Task: estimate the phonons alone in r2SCAN, at 300 K result for rubidium iridium phosphide (RbIr₂P₂) (I4/mmm, no. 139).
Answer: mean free path of electrons at 300 K in r2SCAN 12.7 nm

Task: estimate the r2SCAN+rVV10 result for yttrium silver sulfide (YAgS₂) (R3̄m, no. 166).
Answer: lowest optical vibration 48 cm⁻¹, highest vibration at Γ, with the longitudinal shift 310 cm⁻¹ and frequency of Ag in step with its own copies 49 cm⁻¹